First-principles data

We ran PBE on NiAuIn2 (P2/m, no. 10) ((100) biaxial strain, ε = -1.5%) (remark: doubtful) and found that its elastic strain energy is 2.888 meV/atom.

We ran PBEsol on InGaO3 (R-3, no. 148) (-0.8% [0001] uniaxial strain) and found that its elastic strain energy is 0.624 meV/atom and its σ (uniaxial, tension positive) is -1.789 GPa.

When Hf2NbTiO8 (P-42m) (-1.6% uniaxial strain along [001]) is calculated with MACE-MPA-0 (machine-learned potential), the elastic strain energy is 3.236 meV/atom and the σ (uniaxial, tension positive) is -5.975 GPa.

When GeSb2S4 (R3m, no. 160) ((0001) biaxial strain, ε = -2.4%) is calculated with LDA, the elastic strain energy is 9.077 meV/atom and the mean biaxial stress (tension positive) is -2.695 GPa.